Mo((CH3)3CN)2(HN(CH3)2)(NH) adsorbed on Mo/N-terminated β-Mo2N(001) by rev-vdW-DF2 => C–C bond length in the adsorbate 1.54 Å